Hf2TiGeO8 [#21] | r²SCAN | theoretical density 6.727 g/cm^3 | mean nearest-neighbour distance 1.941 Å | unit-cell parameter a 5.451 Å | unit-cell parameter b 10.06 Å | c-axis lattice parameter 5.451 Å | mean distance d_avg of the 6 nearest atoms from the Ti site 1.973 Å
Ni2AgSb [#225] | r²SCAN | theoretical density 9.955 g/cm^3 | mean nearest-neighbour distance 2.659 Å | unit-cell parameter a 6.141 Å | mean distance d_avg of the 8 nearest atoms from the Ag site 2.659 Å
Ru2Pt [P63/mmc] | r²SCAN | theoretical density 15.55 g/cm^3 | mean nearest-neighbour distance 2.616 Å | unit-cell parameter a 2.729 Å | c-axis lattice parameter 13.16 Å | mean distance d_avg of the 12 nearest atoms from the Pt site 2.750 Å
LiPbBr3 [P21/m] | r²SCAN | theoretical density 4.606 g/cm^3 | mean nearest-neighbour distance 2.717 Å | unit-cell parameter a 7.155 Å | unit-cell parameter b 4.450 Å | c-axis lattice parameter 10.28 Å | β (conventional cell) 90.60 °
Cs2Li2SnO4 [#12] | r²SCAN | theoretical density 5.658 g/cm^3 | mean nearest-neighbour distance 2.198 Å | unit-cell parameter a 12.43 Å | unit-cell parameter b 3.416 Å | c-axis lattice parameter 6.745 Å | β (conventional cell) 108.6 °
Ti3C2N [#139] | r²SCAN | theoretical density 5.079 g/cm^3 | mean nearest-neighbour distance 2.138 Å | unit-cell parameter a 3.036 Å | c-axis lattice parameter 12.88 Å | mean distance d_avg of the 6 nearest atoms from the Ti site 2.147 Å
BaSrMgMoO6 [#216] | r²SCAN | theoretical density 5.718 g/cm^3 | mean nearest-neighbour distance 2.118 Å | unit-cell parameter a 8.002 Å | Ba–neighbour distance averaged over the 12 closest atoms 2.830 Å | Sr–neighbour distance averaged over the 12 closest atoms 2.830 Å
In2AlPSb2 [P3m1] | r²SCAN | theoretical density 4.909 g/cm^3 | mean nearest-neighbour distance 2.598 Å | unit-cell parameter a 4.393 Å | c-axis lattice parameter 10.75 Å | mean distance d_avg of the 4 nearest atoms from the P site 2.579 Å
CdHgZn4Se2Te4 [#5] | HSE06 | theoretical density 5.933 g/cm^3 | mean nearest-neighbour distance 2.616 Å | unit-cell parameter a 6.135 Å | unit-cell parameter b 18.49 Å | c-axis lattice parameter 6.135 Å | β (conventional cell) 90.37 °
In7P5As2 [#160] | r²SCAN | theoretical density 4.958 g/cm^3 | mean nearest-neighbour distance 2.572 Å | unit-cell parameter a 4.217 Å | c-axis lattice parameter 72.33 Å | mean distance d_avg of the 4 nearest atoms from the In site 2.583 Å
CuO [#154] | r2SCAN+D3(BJ) | theoretical density 7.199 g/cm^3 | mean nearest-neighbour distance 1.956 Å | unit-cell parameter a 2.957 Å | c-axis lattice parameter 7.268 Å | mean distance d_avg of the 2 nearest atoms from the Cu site 1.956 Å [measured: CuO (tenorite, C2/c): density = 6.509 g/cm³ (299 K, X-ray density)]
Lu2Se3 [#11] | r²SCAN | theoretical density 7.823 g/cm^3 | mean nearest-neighbour distance 2.748 Å | unit-cell parameter a 7.898 Å | unit-cell parameter b 3.947 Å | c-axis lattice parameter 8.030 Å | β (conventional cell) 95.57 °
Ti5VC6 [#164] | r²SCAN | theoretical density 5.062 g/cm^3 | mean nearest-neighbour distance 2.140 Å | unit-cell parameter a 3.037 Å | c-axis lattice parameter 14.88 Å | mean distance d_avg of the 6 nearest atoms from the Ti site 2.156 Å
RhSi2 [Fm-3m] | r²SCAN | theoretical density 5.888 g/cm^3 | mean nearest-neighbour distance 2.442 Å | unit-cell parameter a 5.641 Å | mean distance d_avg of the 4 nearest atoms from the Si site 2.442 Å
L10 NiPd [#123] | r²SCAN | theoretical density 10.62 g/cm^3 | mean nearest-neighbour distance 2.607 Å | unit-cell parameter a 2.692 Å | c-axis lattice parameter 3.561 Å | mean distance d_avg of the 12 nearest atoms from the Pd site 2.635 Å
LaF2Cl [#166] | HSE06+D3 | theoretical density 4.641 g/cm^3 | mean nearest-neighbour distance 2.544 Å | unit-cell parameter a 4.153 Å | c-axis lattice parameter 30.52 Å | mean distance d_avg of the 7 nearest atoms from the Cl site 3.036 Å
Li3BrICl [#9] | r²SCAN | theoretical density 2.825 g/cm^3 | mean nearest-neighbour distance 2.470 Å | unit-cell parameter a 7.261 Å | unit-cell parameter b 12.51 Å | c-axis lattice parameter 7.225 Å | β (conventional cell) 109.6 °
ScSF [P4/nmm] | r²SCAN | theoretical density 3.868 g/cm^3 | mean nearest-neighbour distance 2.422 Å | unit-cell parameter a 3.541 Å | c-axis lattice parameter 6.577 Å | mean distance d_avg of the 4 nearest atoms from the Sc site 2.303 Å
Hf5Cr [#65] | r²SCAN | theoretical density 12.81 g/cm^3 | mean nearest-neighbour distance 2.813 Å | unit-cell parameter a 4.898 Å | unit-cell parameter b 15.14 Å | c-axis lattice parameter 3.302 Å | mean first-shell distance ⟨R⟩ for the Hf site 3.160 Å
SrHfPtAs2 [#119] | r²SCAN | theoretical density 8.914 g/cm^3 | mean nearest-neighbour distance 2.788 Å | unit-cell parameter a 4.116 Å | c-axis lattice parameter 13.44 Å | mean distance d_avg of the 8 nearest atoms from the Pt site 2.776 Å
AlLa2 [#15] | PBEsol | theoretical density 6.079 g/cm^3 | mean nearest-neighbour distance 3.232 Å | unit-cell parameter a 9.933 Å | unit-cell parameter b 5.772 Å | c-axis lattice parameter 7.381 Å | β (conventional cell) 128.1 °
ScNb2Si [#123] | r²SCAN | theoretical density 6.164 g/cm^3 | mean nearest-neighbour distance 2.790 Å | unit-cell parameter a 3.946 Å | c-axis lattice parameter 4.478 Å | mean distance d_avg of the 12 nearest atoms from the Si site 2.920 Å
BaSrBi2O2Te3 [Cm] | HSE06 | theoretical density 6.541 g/cm^3 | mean nearest-neighbour distance 2.532 Å | unit-cell parameter a 14.77 Å | unit-cell parameter b 4.338 Å | c-axis lattice parameter 9.894 Å | β (conventional cell) 122.1 °
Y4Ti4Ga3Ge [#107] | PBEsol | theoretical density 5.518 g/cm^3 | mean nearest-neighbour distance 2.810 Å | unit-cell parameter a 5.718 Å | c-axis lattice parameter 15.26 Å | mean distance d_avg of the 9 nearest atoms from the Ga site 2.884 Å